First-principles data

compound	space group	system	theory	remark	result
Mo3Al	Pm-3n	Ta migration by the vacancy mechanism, on Mo's site, paired with a vacancy of Mo	RPBE on r2SCAN geometries	not checked against measurements; an upper bound; activation energies built on it missed their lab check	migration barrier (along [100]) 3.47 eV; upper bound on the migration barrier (in all three dimensions) 3.51 eV; top of the highest hop in which the guest moves (above the lowest guest-vacancy pair) 3.28 eV
diffusion of the N self-interstitial along the Σ7 (21-30) twin boundary in WC-type TaN	-	-	RPBE	not checked against measurements	migration barrier (along [0001]) 1.10 eV; migration barrier (along [4-510]) 3.44 eV; migration barrier in the easiest direction minus the bulk's -1.32 eV; migration barrier in the easiest direction minus the bulk's, plus the segregation energy -6.40 eV